Computed values

c-silicon, Pd on a lattice site (Pd_Si); DD-RSH-CAM; closest palladium–silicon distance, charge state 0 2.31 Å; magnitude of the Pd displacement from its lattice site for defect charge 0 0.26 Å; closest palladium–silicon distance, charge state -1 2.32 Å; magnitude of the Pd displacement from its lattice site for defect charge -1 0.20 Å
3C-silicon carbide, Pd-on-C substitution (Pd_C); HSE06; closest palladium–silicon distance, charge state +1 2.25 Å; magnitude of the Pd displacement from its lattice site for defect charge +1 0.40 Å; closest palladium–silicon distance, charge state 0 2.26 Å; magnitude of the Pd displacement from its lattice site for defect charge 0 0.48 Å
tetragonal ordered Ge0.25Si0.75 (P-4m2, no. 115), Pd-on-Ge substitution (Pd_Ge), atomically ordered alloy; DD-RSH-CAM; closest palladium–silicon distance, charge state +1 2.36 Å; magnitude of the Pd displacement from its lattice site for defect charge +1 0.06 Å; closest palladium–silicon distance, charge state 0 2.34 Å; magnitude of the Pd displacement from its lattice site for defect charge 0 0.05 Å; closest palladium–silicon distance, charge state -1 2.32 Å; magnitude of the Pd displacement from its lattice site for defect charge -1 0.02 Å